{"compound": "Cs2LiMnH6", "space_group": "P-3", "method": "AM05", "maximum site-projected spin moment [μB]": 2.039}
{"compound": "B20 osmium monosilicide", "observed": "density = 13.71 g/cm³ (FeSi type), a = 4.729 Å (cubic FeSi type, 300 K)", "method": "HSE06", "theoretical density [g/cm^3]": 13.56, "average nearest-neighbor distance [Å]": 2.365, "cell length a [Å]": 4.747, "mean nearest-neighbour (NN) distance of silicon for a coordination number of 4 [Å]": 2.398}
{"compound": "In2CrTeO8", "space_group": "Cmmm, orthorhombic", "method": "r²SCAN", "ΔHf [eV/atom]": -1.64}
{"compound": "SrPd2In", "space_group": "P63/mmc", "system": "(10-10) surface, 7.9 Å film", "method": "HSE06", "work function φ [eV]": 3.19}
{"compound": "gallium aluminum phosphide (GaAl2P3)", "space_group": "Cmc21, orthorhombic", "system": "(110)-oriented surface, 7.6 Å film", "method": "optB86b-vdW", "remark": "doubtful: it includes the strain energy of another functional's geometry", "surface formation energy [J m-2]": 0.99}
{"compound": "ordered SrS0.2Se0.8", "space_group": "I4/mmm, tetragonal", "method": "HSE06", "cell length a [Å]": 4.403, "lattice parameter c [Å]": 31.12, "theoretical density [g/cm^3]": 4.327, "average nearest-neighbor distance [Å]": 3.083, "mean nearest-neighbour (NN) distance of sulfur for a coordination number of 6 [Å]": 3.088}
{"compound": "CaMnSb2", "space_group": "P4/nmm", "system": "(100) surface, 6.4 Å film", "method": "HSE06", "remark": "not the ground state; doubtful", "work function φ [eV]": 3.99}
{"compound": "Si5C", "space_group": "P-6m2, hexagonal", "method": "GFN1-xTB (tight binding)", "density of states N(E) averaged over approximately EF ± 0.4 eV [states/eV per atom]": 0.139}
{"compound": "Zn3Se2Te(010) surface", "space_group": "Cc, monoclinic", "system": "18.4 Å film", "method": "HSE12", "calculated minimum direct energy gap [eV]": 2.743}
{"compound": "scandium chromium iridium boride (Sc2CrIr5B2)", "space_group": "P4/mbm, tetragonal", "system": "O-on-B substitution, 1 in 8", "method": "HSE06", "total spin magnetic moment of the cell [μB]": 11.03, "maximum site-projected spin moment [μB]": 2.979}
{"compound": "cadmium lead tantalum oxide (CdPbTa2O7)", "space_group": "Imma, orthorhombic", "method": "MACE-MPA-0+D3(BJ) (machine-learned potential)", "shear sound speed (polycrystalline) [km/s]": 3.096, "Debye temperature from elastic constants [K]": 430.8}
{"compound": "Ti2In3 intermetallic", "space_group": "P4/m, tetragonal", "system": "(110)-oriented surface, 9.5 Å film", "method": "HSEsol", "calculated band gap [eV]": 0.00}